PBEsol predicts that the (110) Ag3Cu2 surface [P4/mmm] (8.0 Å film) has a γ_surf of 1.29 J/m².
r2SCAN gives Ni substituting for Ag (next to 6 Al and 3 Y) in YAgAl [P31m] (1 in 9) an average DOS within approximately ±0.4 eV of the Fermi level of 0.563 states/eV per atom.
PBEsol gives RuPd3Ge4 [Pm] an enthalpy of formation of -0.46 eV/atom.
rev-vdW-DF2 predicts that B4P3N [Imm2] has an enthalpy of formation of -0.17 eV/atom.
r2SCAN predicts that Sn substituting for Ge (next to 1 Al and 3 Ge) in AlGeP [P3m1] (1 in 8) has a substitutional energy of 0.60 eV.
Experimentally, undoped In2Ge2O7 (C2/m) has a band gap of 4.43 eV. optB88-vdW gives substitutional Au on the In site in thortveitite-type indium germanate (1 in 6) (remark: doubtful) a theoretical largest energy gap near the Fermi level of 0.994 eV.
rVV10 predicts that an atomically thin sheet of Hf2ZrS3Se3 [P31m] (2 layers) has a me* of 0.44 m_0.
MS-PBEl gives the (100) HfFeP surface [Pnma] (12.4 Å film) (remark: doubtful: it includes the strain energy of another functional's geometry) a γ_surf of 2.47 J/m².
r2SCAN gives Sr2ScAu4Ga3 [P-4m2] an average DOS within approximately ±0.4 eV of the Fermi level of 0.553 states/eV per atom.
vdW-DF-C09 predicts that a (110) thin film of Ca3Ga4Si2 (about 8 Å thick (on the ordered crystal's own axes), with Y for the outermost Ca) has an average DOS within approximately ±0.2 eV of the Fermi level of 0.359 states/eV per atom.
DD-PBE0 gives substitutional Se on the O site (site 3 of 3) in brownmillerite dicalcium aluminate (1 in 20) a theoretical largest energy gap near the Fermi level of 6.232 eV and a theoretical HOMO-LUMO gap of 6.232 eV.
PBEsol predicts that Cs2HgSnTe4 [I-42m] (remark: without LO-TO splitting) has a top zone-centre optical mode of 184 cm-1.
LDA predicts that MoIrSi [Pnma] has an average DOS within approximately ±0.4 eV of the Fermi level of 0.708 states/eV per atom.
MACE-MPA-0 (machine-learned potential) gives substitutional Se on the O site in Sc3IrO [Cmcm] (1 in 6) a substitutional energy of 4.87 eV.
HSE06+D3 predicts that an atomically thin sheet of MgSnSi2O6 [R3] (2 layers) has a theoretical E_gap of 3.51 eV.
N12 predicts that TaRh8 [I4/mmm] has an average DOS within approximately ±0.2 eV of the Fermi level of 1.194 states/eV per atom.
r2SCAN+SOC predicts that the (0001) Pd3AuBi6Sb2 surface [R-3] (4.0 Å film) (remark: doubtful: the cells may differ in a second way, such as a distortion that only some of them made, so their differences needn't come from the stated change) has a work function of 3.94 eV.
HSEsol predicts that the (001) surface of Ag3TeS3 [P21/m] (8.1 Å film) has a theoretical E_gap of 0.00 eV.
r2SCAN predicts that substitutional Sc on the Ca site in CaPd4P2 [P42/mnm] (1 in 4) has a substitutional energy of 0.13 eV.
LDA predicts that a substitutional Rh atom in Cu (copper) (1 in 27) (remark: doubtful) has an average DOS within approximately ±0.4 eV of the Fermi level of 0.297 states/eV per atom.
r2SCAN gives a neutral Hf-on-Ti antisite in Hf2TiC3 [P-3m1] (48-atom cell) a mean outward NN displacement Δr around the defect of 0.046 angstrom and a largest displacement magnitude among host-lattice atoms of 0.051 angstrom.
rVV10 predicts that Sc2Ge3S3Te3 [R3m] has an enthalpy of formation of -0.76 eV/atom.
LDA predicts that the (001) Cr2Rh3Pt4 surface [C2/m] (22.9 Å film) (remark: not the ground state) has a work function of 4.80 eV.
HSE06 gives the (010) surface of TiPdSi [Pnma] (3.7 Å film) a work function of 4.56 eV.